When a surface O atom (bonded to 2 H and Ga; donating 2 H bonds to O; level with the adsorbate-free surface's top heavy atom; one of 2 alike) beside reacted MoF6 (turned into F6MoO (with O from the slab, on Ga)) on OH-terminated GaN(0001) with H<sub>2</sub>O replacing OH on one in four of the top Ga atoms (coverage 0.95 per nm²) is calculated with r²SCAN+rVV10 (remark: the slab has an unscreened polarization field; the surface is metastable, as it has a lower form; other products may be lower), the O-H bond length (min) is 1.00 Å, the longest O–H bond length is 1.02 Å, the bond distance R(O–Ga) is 1.92 Å and the shortest H···acceptor distance for H-bonds donated to O is 1.55 Å.
When a surface O atom (bonded to 2 H and Al; donating an H bond to Br, donating an H bond to O; level with the adsorbate-free surface's top heavy atom) beside reacted HBr (split into Br (with no bond to the surface) and H (on O)) on OH-terminated AlN(0001) with H<sub>2</sub>O replacing OH on one in four of the top Al atoms (coverage 1.00 per nm²) is calculated with r²SCAN+rVV10 (remark: the slab has an unscreened polarization field; the surface is metastable, as it has a lower form; other products may be lower), the O-H bond length (min) is 1.02 Å, the longest O–H bond length is 1.04 Å, the bond distance R(O–Al) is 1.81 Å, the H-bond distance between its own H and the accepting O atom is 1.49 Å and the H-bond distance between its own H and the accepting Br atom is 2.01 Å.